Computed values

- indium zinc oxide (amorphous, 1 In per 3 Zn), O atom (bonded to 1 In and 3 Zn; 3.59 Å from the defect) at interstitial H (charge -1; as a hydroxyl; nearest metals Zn at 2.4 Å, Zn at 2.4 Å, In at 2.5 Å, In at 2.6 Å and Zn at 3.4 Å): DFT (r2SCAN) (remark: such values missed their lab check; a learned potential made the glass; it may ionize in a larger cell; metals trap two of the electrons, and in HSE06 such forms are almost never as stable as charge +1) ¹⁷O quadrupole coupling C_Q (eQV_zz/h) -2.85 MHz, EFG tensor asymmetry 0.81
- amorphous InGaZnO4, Ga atom (bonded to 4 O; 2.57 Å from the defect) at interstitial H (charge +1; as a hydroxyl; nearest metals In at 2.5 Å, Ga at 2.6 Å, Ga at 2.7 Å, Zn at 2.7 Å and In at 3.0 Å): HSE06 on r2SCAN geometries (remark: such values missed their lab check; a learned potential made the glass) ⁷¹Ga quadrupolar coupling constant C_Q -19.5 MHz